Computed values

Q: What does PBEsol give for the band of the Hf-O stretch of O bonded to C and Hf (2 modes per cell) at the reacting site after the step O-H* + Hf(OMe)4 → O-Hf(OMe)3* + MeOH on α-cristobalite SiO2(101) with 4.9 single silanols per nm² (1.6 nm² cell) (remark: not checked against measurements; the product may have lower forms; less sure, as it couples to atoms that were held; rough, from few k-points)?
A: The infrared intensity (per cell, summed over both in-plane directions) is 38 km/mol.

Task: estimate the PBEsol on HSE06 geometries result for substitutional O on the C site complexed with substitutional Ga on the Si site (O_C–Ga_Si) in 4H-SiC (4H polytype, charge 0, spin 1/2, on the hexagonal site of Si and the quasi-cubic site of C, about C1 symmetry, nucleus: O with 2 Si at 1.76 Å and 1 Ga at 2.15 Å, part of the defect, 2.45 Å from the atom with the most spin) (remark: the sign means little, as η is near 1).
Answer: quadrupole coupling eQVzz/h of ¹⁷O -3.52 MHz

Q: What does transition-state theory with Eckart tunneling on ωB97M-V//ωB97X-D3(BJ) give for the gas-phase protolysis MoHCp(CO)3 + HCOOH → MoH(HCOO)(CO)3 + CpH (remark: this method missed its lab check on rates)?
A: The log10 of the reaction probability per collision (100 °C, high-pressure limit) is -30.2, the log10 of the reaction probability per collision (200 °C, high-pressure limit) is -25.1, the log10 of the reaction probability per collision (300 °C, high-pressure limit) is -21.7 and the log10 of the reaction probability per collision (400 °C, high-pressure limit) is -19.3.

Q: What does ωB97M-V//ωB97X-D3(BJ) give for the gas-phase abstraction ZrCl4 + GeH3 → ZrCl3 + GeH3Cl (remark: this method missed its lab check on activation energies; the saddle lies below the separated products)?
A: The activation enthalpy at 298 K (from separated reactants, doublet path) is 42.6 kJ/mol.

Task: estimate the r2SCAN ΔSCF result for a H interstitial complexed with substitutional Y on the Hf site (Hᵢ–Y_Hf) in hafnon (HfSiO₄) (charge 0, atom: O with 1 H at 0.99 Å, 1 Si at 1.69 Å, 1 Y at 2.35 Å and 1 Hf at 2.42 Å, 1.0 Å from the defect) (remark: such values missed their lab check).
Answer: core-level O 1s binding-energy shift (relative to the perfect crystal) 2.40 eV, initial-state part of the O 1s shift (relative to the perfect crystal) 1.84 eV and final-state (screening) part of the O 1s shift (relative to the perfect crystal) 0.56 eV

Task: estimate the DD-r2SCAN result for a H interstitial complexed with substitutional Ti on the Al site (Hᵢ–Ti_Al) in wurtzite AlN (space group No. 186) (net spin 1 μB at charge +1 and 0 μB at charge 0, in a metastable form at charge +1) (remark: one charge is never the lowest (negative U); such values missed their lab check).
Answer: vertical emission energy if radiative (electron capture at charge +1) 3.57 eV, vertical photoionization energy (electron release from charge 0) 5.96 eV, vertical emission energy if radiative (hole capture at charge 0) 0.69 eV and vertical photoionization energy (hole release from charge +1) 3.08 eV

Task: estimate the binary-encounter-Bethe (BEB) theory on G0W0 levels//ωB97X-D3(BJ) result for gaseous Ir(iPr-amd)(CO) (name: carbonyl(N,N'-diisopropylacetamidinato)iridium) (remark: not checked against measurements).
Answer: peak total electron-impact ionization cross section 39.0 Å² and electron energy at the peak of the ionization cross section 73 eV

Task: estimate the PBEsol ΔSCF on HSE06 geometries result for an N atom (bonded to 1 H at 1.02 Å and 2 Si at 1.75 to 1.89 Å; 3.5 Å from the defect's centre; 1.9 Å into the amorphous Si3N4 from the interface at the N face (000-1) of GaN) at an N vacancy (charge -1; 5.3 Å into the amorphous Si3N4 from the interface at the N face (000-1) of GaN) in a stack of Si₃N₄/GaN system (polar GaN orientations) (remark: atoms' shifts narrowly missed their lab check; one small model of the interface).
Answer: core-level N 1s binding-energy shift (relative to the same atom without the defect) -0.68 eV, initial-state part of the N 1s shift (relative to the same atom without the defect) -0.64 eV and final-state (screening) part of the N 1s shift (relative to the same atom without the defect) -0.04 eV

Q: What does rev-vdW-DF2 give for SiF₄ adsorbed on Si-terminated RhSi(011) (MnP type, axes b < a < c) carrying 15.2 preadsorbed Si per nm² (1.58 nm² cell) (remark: this method missed its lab check on clean surfaces)?
A: The adsorption energy (negative if bound) is -0.25 eV and the change in adsorption energy from the clean surface (positive if weaker) is -0.01 eV.

Q: What does HSE06 on r2SCAN+rVV10 geometries give for hexagonal 2H-WSe₂ (P63/mmc) with W sites 4.17% occupied by Hf (6.7×10²⁰ dopants/cm³) (bulk layered crystal, periodic array of neutral dopants, at the undoped r2SCAN+rVV10 lattice, no spin-orbit coupling) (remark: not checked against measurements; its carriers are neither clearly free nor bound; the valence band edge is ill-defined)?
A: The shift on doping of the lowest level into which the valence band edge splits is -0.545 eV, the spectral weight of the lowest level into which the valence band edge splits is 17 %, the shift on doping of the second-lowest level into which the valence band edge splits is 0.226 eV and the spectral weight of the second-lowest level into which the valence band edge splits is 81 %.

Q: What does rev-vdW-DF2 give for an ordered monolayer of the thiol C10H5F17S (R-SH → RS* + H*, R = 1H,1H,2H,2H-perfluorodecyl, H* on a surface anion) on bare rutile SnO₂(110) (3.11 molecules per nm², 2 per cell) (remark: this kind of calculation missed its lab check; sensitive to the slab's thickness; such changes were mostly too negative)?
A: The change in work function on coating (the step in the vacuum level, with no band bending) is -0.23 eV.

Task: estimate the DD-PBE0 on HSE06 geometries result for substitutional Si on the Hf site complexed with substitutional S on the O site (Si_Hf–S_O) in monoclinic HfO₂ (space group No. 14) (charge -1, spin 1/2, on the O site with 4 Hf at a mean 2.20 Å, about C1 symmetry, nucleus: O with 3 Hf at 2.04 to 2.18 Å, 4.84 Å from the atom with the most spin) (remark: this charge is never the stable one).
Answer: isotropic ¹⁷O hyperfine coupling a -10.5 MHz, axial ¹⁷O hyperfine coupling b (A∥ = a + 2b) -2.63 MHz, quadrupole coupling eQVzz/h of ¹⁷O 1.01 MHz and net spin on the atom (in its Voronoi cell) 0.026 electrons